Computed values

A neutral H interstitial (H_i) in triclinic AsAuTe [P-1, triclinic] (calculated in a cell of 30 atoms) was studied in hybrid DFT (HSE06), where its density of electronic states g(E) within roughly 0.4 eV on either side of the Fermi level equals 0.260 states/eV per atom.

Within DFT (r2SCAN), a neutral V vacancy (site 1 of 7) in V13Pd3 [Amm2] (32-atom cell) (remark: doubtful: a label or description may not fit the structure that was computed) is found to have an average outward movement of the atoms coordinating the defect site of -0.027 Å.

Li incorporated on the Ta sublattice (LiTa) (6-fold site) in hexagonal NTa [P-62m, hexagonal] (substitution level 1/18) was studied in r²SCAN+SOC, where its density of electronic states g(E) within roughly 0.4 eV on either side of the Fermi level equals 0.164 states/eV per atom.

monoclinic GaN6Sc5 [C2/m, monoclinic] was studied in DFT (LDA) (remark: doubtful: it includes the strain energy of another functional's geometry), where its formation energy equals -2.01 eV/atom.

A neutral Al monovacancy (VAl) (site 2 of 2) in orthorhombic Al3As2GaP2 [Amm2, orthorhombic] (calculated in a cell of 32 atoms) was studied in DFT (r2SCAN), where its computed largest eigenvalue gap in the neighborhood of the Fermi level equals 1.343 eV and its computed E_LUMO − E_HOMO equals 0.000 eV.

Within MS0, a (110)-oriented orthorhombic Hf3Pt2Sc surface [Pmc21, orthorhombic] (thickness t = 7.9 Å) (remark: doubtful: it includes the strain energy of another functional's geometry) is found to have a surface formation energy of 2.09 J/m2.

a (10-11)-oriented hexagonal Hg surface [P63/mmc, hexagonal] (thickness t = 10.0 Å) was studied in mBEEF, where its work function φ equals 4.44 eV. Measurements on Hg (solid, R-3m) find a work function of 4.49 eV.

Within HSEsol, I incorporated on the Se sublattice (ISe) (next to 3 Nb) in hexagonal Mo3NbS4Se4 [P-6m2, hexagonal] (substitution level 1/16) is found to have a density of electronic states g(E) within roughly 0.4 eV on either side of the Fermi level of 0.132 states/eV per atom.